[rev-vdW-DF2] tetragonal FePdP [P4/nmm]: magnetic moment per atom = 0.15 μB per atom
[DFT-r2SCAN] tetragonal Sc2ZrGaC [P4/mmm]: cell volume per atom = 17.8 Å^3/atom
[DFT-PBEsol] triclinic Ba2Te2SeS [P1], +1.2% biaxial strain parallel to (001) (remark: without LO-TO splitting): highest-frequency Γ mode without LO–TO splitting = 215 cm⁻¹
[N12] MgTi2Cr [P4/mmm], on the lattice of MgTi2Mo (remark: doubtful: the result may have an error that comes from the set-up or the analysis; without LO-TO splitting): highest-frequency Γ mode without LO–TO splitting = 348 cm⁻¹
[r2SCAN+SOC] PtIr [Pmmn]: N(E) within ~0.2 eV of EF = 1.087 states/eV per atom, mean Fermi velocity ⟨vF⟩ = 3.752 10⁵ m/s
[DFT (LDA)] MgNbPt2 [P4/mmm]: formation energy from the elements = -0.79 eV per atom
[DFT-PBEsol] orthorhombic TaWNb2P4 [Fmm2], constrained to the TaWMo2P4 lattice: electron-phonon mass enhancement parameter λ = 0.180, electron mean free path at 300 K = 14.32 nm
[PET-OMAD-S+D3(BJ) (machine-learned potential)] monoclinic YLu2F3Br6 [C2/m], -0.5% uniaxial deformation along [001] (remark: without LO-TO splitting): highest-frequency Γ mode without LO–TO splitting = 482 cm⁻¹
[DFT-PBEsol] rhombohedral InBAl3N5 [R3m] (remark: doubtful): static relative permittivity = 14.7
[PET-OMat-S (machine-learned potential)] orthorhombic Y2CoRu3P4 [C222]: cell volume per atom = 15.2 Å^3/atom
[BEEF-vdW] monoclinic Ag2SiS3 [Cc], 8 GPa: cell volume per atom = 18.6 Å^3/atom
[DFT (LDA)] tetragonal Y3FeZn2 [P4/mmm]: magnetic moment per atom = 0.18 μB per atom